First-principles data

Within r2SCAN meta-GGA, an extra Ga atom in hydrogenated amorphous silicon carbonitride (SiCN:H) with 39% H (charge +3, mean over cells' lowest sites) (remark: this method missed its lab check; the glass is a bond-switching model) is found to have a nearest-neighbour distance from Ga of 1.74 Å.
An O atom (bonded to 1 In, 1 Ga and 1 Zn; 4.00 Å from the defect) at an O vacancy (charge 0; the missing O was bonded to 2 In, 1 Ga and 1 Zn; nearest metals In at 1.8 Å, Zn at 1.9 Å, Ga at 2.2 Å, In at 2.7 Å and Zn at 3.2 Å) in amorphous InGaZnO4 was studied in LAK on r2SCAN geometries (remark: such values missed their lab check; a learned potential made the glass), where its ¹⁷O quadrupole coupling C_Q (eQV_zz/h) equals 3.98 MHz.
Within a collision-limit estimate on PBE0-D3(BJ), the gas-phase reaction AlMeCl2 → AlCl2 + Me (remark: not checked against measurements) is found to have a log10 k∞ (s⁻¹), upper bound, 200 °C of -19.2, a log10 k∞ (s⁻¹), upper bound, 300 °C of -12.7 and a log10 k∞ (s⁻¹), upper bound, 400 °C of -8.1.
Within DFT (PBEsol), diffusion of the Si vacancy along the (113) twin boundary in C54 TiSi2 (with a the shortest axis and c the longest) (remark: not checked against measurements) is found to have a ΔE_seg (reference: same defect in bulk TiSi2, negative = segregation favored) of -1.90 eV.
Within harmonic transition-state theory on optB88-vdW//rev-vdW-DF2, dissociation of adsorbed CH3CC into CH2CC* and H* on Al-terminated Al3Ti(110) (remark: the same calculation in rev-vdW-DF2 missed its lab check on barriers) is found to have a base-10 logarithm of the forward reaction rate constant in s⁻¹ at 200 °C of 0.4, a base-10 logarithm of the forward reaction rate constant in s⁻¹ at 300 °C of 2.6, a base-10 logarithm of the forward reaction rate constant in s⁻¹ at 400 °C of 4.1 and a log10 of the reverse rate constant in s⁻¹ at 300 °C, per site at unit coverages of 4.5.
the gas-phase reaction Si(CH2Ph)(NMe2)3 → Si(NMe2)3 + CH2Ph was studied in ωB97M-V//PBE0-D3(BJ), where its bond dissociation enthalpy at 298 K equals 348.0 kJ mol⁻¹, its ΔG_rxn at 298 K and 1 bar equals 285 kJ mol⁻¹, its ΔG_rxn at 500 K and 1 bar equals 241 kJ mol⁻¹ and its ΔG_rxn at 700 K and 1 bar equals 196 kJ mol⁻¹.
A Ga atom (neighbours O at 1.90, 1.92, 1.93, 2.00, 2.00 and 2.21 Å; nearest metal Ga at 2.87 Å; 4.72 Å from the defect) at an O vacancy (charge +1; the missing O was bonded to 3 Ga; nearest metals Ga at 1.8 Å, Ga at 1.9 Å, Ga at 2.2 Å, Ga at 3.4 Å and Ga at 3.5 Å) in amorphous Ga2O3 was studied in r2SCAN meta-GGA (remark: a learned potential made the glass; this form is never the stable one in HSE06), where its site-projected s spin magnetisation (PAW sphere) equals 0.002 electrons, its p spin population ρp inside the atom's PAW sphere equals 0.002 electrons and its d-orbital spin population in the atom's PAW sphere equals 0.001 electrons.
Within DFT (PBEsol), the Si solute atom at the (0001) surface of Ru (P6_3/mmc) ((01-19) vicinal, no reconstruction, terraces averaging 10.5 Å in width separated by alternating A- and B-type steps, for the close-packed A-step with a square microfacet, coverage of one Si per 8.1 Å of step, Si adatom in a threefold fcc hollow of the terrace) (remark: not checked against measurements; on a coarse k-mesh) is found to have a relative energy (lowest-energy terrace adatom site set to zero) of 0.32 eV.
CrTa2B2 (P4/mbm) (at the r2SCAN equilibrium geometry) was studied in HSE06 + Boltzmann transport with a constant mean free path (remark: the same calculation in r2SCAN missed its lab check; a component's sign depends on the scattering that is assumed), where its weak-field ordinary Hall coefficient at 295 K with the magnetic field along the a axis equals -5.16 ×10⁻¹⁰ m³/C, its RH (ordinary, B → 0, B ∥ c, T = 295 K, negative if electron-like) equals -7.82 ×10⁻¹⁰ m³/C and its low-field ordinary Hall constant at 295 K, averaged over field directions (positive if hole-like) equals -6.05 ×10⁻¹⁰ m³/C.
Lead-site magnesium in macedonite (TiPbO3) (each chemical potential set to the energy per atom of the pure element) was studied in r2SCAN with HSE06 band edges (remark: not checked against measurements), where its formation energy with the Fermi level at midgap equals -2.29 eV and its most stable charge state with the Fermi level at midgap equals 0.00 e.
Within DD-RSH-CAM, tantalum-site lead in B-Ta2O5 is found to have a distance between Pb and its nearest neighbor O in the +1 charge state of 1.99 Å, a Pb displacement from the ideal lattice site, charge state +1 of 0.31 Å, a distance between Pb and its nearest neighbor O in the 0 charge state of 2.05 Å, a Pb displacement from the ideal lattice site, charge state 0 of 0.14 Å, a distance between Pb and its nearest neighbor O in the -1 charge state of 2.02 Å and a Pb displacement from the ideal lattice site, charge state -1 of 0.03 Å.
Hafnium-site titanium complexed with the oxygen self-interstitial in baddeleyite-type HfO2 (charge -2, on the O site with 3 Hf at 2.04 to 2.14 Å, atom: Ti with 7 O at 1.88 to 2.41 Å, part of the defect) was studied in HSE06 ΔSCF on r2SCAN geometries (remark: such values missed their lab check, which had only other elements), where its Ti 2p core-level binding energy shift relative to substitutional Ti on the Hf site in charge state 0 equals -0.48 eV.